formula & case & theory & remark & result \\
\hline
thermal-mode ALD of MoSi$_{2}$, step 1 MoCl$_{5}$, step 2 SiHCl$_{3}$, step 3 H$_{2}$, on the Si-terminated tetragonal MoSi$_{2}$(112) growth surface & doses: 10 Pa for 2 s then 100 Pa for 10 s then 100 Pa for 10 s, with 5 s purges & a mean-field microkinetic model on rev-vdW-DF2 (worse than guessing on published processes) & this model missed its lab check; some by-products' volatility is assumed; saturation is unsure, as dense layers rebuild the surface; etching; that may be false, as this functional puts deposition too far uphill; the amount may depend on the film's assumed reach & net Mo growth per cycle at 200 °C -2.6 atoms/nm²; net Si growth per cycle at 200 °C -5.3 atoms/nm²; net Mo growth per cycle at 300 °C -5.0 atoms/nm²; net Si growth per cycle at 300 °C -10 atoms/nm²; net Mo growth per cycle at 400 °C -5.0 atoms/nm²; net Si growth per cycle at 400 °C -10 atoms/nm² \\
thermal ALD of Mo on Mo(321) from Mo(C6H6)2, then N2H4 & doses: 10 Pa for 2 s then 100 Pa for 10 s, with 5 s purges & a mean-field microkinetic model on optB88-vdW//rev-vdW-DF2 (worse than guessing on published processes) & this model missed its lab check; every site acts as a step edge in the model; the precursor already loosens a ligand as it lands; the model has no sink for the precursor's carbon, so any that stays limits growth; saturation is unsure, as dense layers rebuild the surface; no growth of Mo, with solid C favoured; that may be false, as this functional puts deposition too far uphill & net Mo growth per cycle at 200 °C 0.00 atoms/nm²; net Mo growth per cycle at 300 °C 0.00 atoms/nm²; net Mo growth per cycle at 400 °C 0.084 atoms/nm² \\
Mo(N(CH$_{3}$)$_{2}$)4/purge/Si$_{2}$H$_{6}$/purge thermal ALD process for Mo$_{3}$Si on Mo$_{3}$Si(110) (Si termination) & doses: 10 Pa for 2 s then 100 Pa for 10 s, with 5 s purges & a mean-field microkinetic model on r2SCAN+rVV10//rev-vdW-DF2 (worse than guessing on published processes) & this model missed its lab check; growth from the precursor alone may be false; the model has no sink for the precursor's carbon, so any that stays limits growth; saturation is unsure, as dense layers rebuild the surface; no growth of Mo3Si, with solid SiC favoured; that may be false, as this functional puts deposition too far uphill; the precursor alone deposits more if its residues can form a compound; not yet steady & net Mo growth per cycle at 200 °C 0.060 atoms/nm²; net Si growth per cycle at 200 °C 0.12 atoms/nm² \\